Simulation summary

GaAl5As6 (P3m1), neutral interstitial hydrogen (H(i)), 36-atom host supercell by PBEsol => largest shift of a host atom 0.269 Å
hexagonal NiTe, neutral interstitial hydrogen (H(i)), 32-atom host supercell by PBEsol => largest shift of a host atom 0.352 Å
Y2TaNbO8 (C2), neutral native oxygen interstitial (O(i)), 24-atom host supercell by PBEsol => largest shift of a host atom 0.581 Å
Sn3GeSi2N8 (Pm), neutral nitrogen monovacancy (VN) (site 3 of 8), 28-atom host supercell by PBE => largest shift of a host atom 0.136 Å
TiSiC2 (P3m1), neutral C interstitial, under +2% of biaxial strain in the (0001) plane (on the ordered crystal's own axes), 32-atom cell by PBEsol => largest shift of a host atom 0.458 Å
PdZn (R-3m), neutral interstitial carbon (C(i)), 32-atom host supercell by LDA => largest shift of a host atom 0.164 Å
Hf2V2GeSi (P4mm), neutral interstitial hydrogen (H(i)), 24-atom host supercell by PBE => largest shift of a host atom 0.040 Å
ZrTiO4 (Pmma), neutral O interstitial, 48-atom cell by PBEsol => largest shift of a host atom 0.456 Å
CaF2-type NiSi2, neutral interstitial carbon (C(i)), 24-atom host supercell by PBEsol => largest shift of a host atom 0.456 Å
PtPdSi2 (Pmn21), neutral native silicon interstitial (Si(i)), 32-atom host supercell by PBE => largest shift of a host atom 1.884 Å
rutile CrO2, neutral native oxygen interstitial (O(i)), 24-atom host supercell by PBEsol => largest shift of a host atom 0.522 Å
Mg2SnSiN4 (I-4), neutral native nitrogen interstitial (N(i)), 32-atom host supercell by LDA => largest shift of a host atom 0.788 Å
WSiC2 (P63mc), neutral native silicon interstitial (Si(i)), 32-atom host supercell by PBE => largest shift of a host atom 2.014 Å
YIrCoSi2 (I-4m2), neutral interstitial hydrogen (H(i)), 25-atom host supercell by PBE => largest shift of a host atom 0.075 Å
BaSrTi2O6 (Cm), neutral native oxygen interstitial (O(i)), 30-atom host supercell by PBEsol => largest shift of a host atom 0.946 Å
Se (P3121), neutral interstitial hydrogen (H(i)), 27-atom host supercell by PBEsol => largest shift of a host atom 0.388 Å
CsRb3H4 (Pm-3m), neutral native rubidium interstitial (Rb(i)), 32-atom host supercell by PBEsol => largest shift of a host atom 0.706 Å
Li3AsO4 (Pmn21), neutral oxygen monovacancy (VO) (site 3 of 3), 32-atom host supercell by r²SCAN => largest shift of a host atom 0.305 Å
Si4C3Ge (P-43m), neutral native silicon interstitial (Si(i)), 64-atom host supercell by PBE => largest shift of a host atom 1.888 Å
tetragonal WSi2 (I4/mmm), neutral B interstitial, 27-atom cell by PBEsol => largest shift of a host atom 0.248 Å
ZrN (P63/mmc), neutral H interstitial, 36-atom cell by PBE => largest shift of a host atom 0.048 Å
chalcopyrite MgSiN2, neutral nitrogen monovacancy (VN), 32-atom host supercell by PBEsol => largest shift of a host atom 0.136 Å
ZrWCS (P-6m2), neutral O interstitial, 32-atom cell by PBEsol => largest shift of a host atom 0.571 Å
rutile GeO2, neutral interstitial fluorine (F(i)), 24-atom host supercell by PBE => largest shift of a host atom 0.774 Å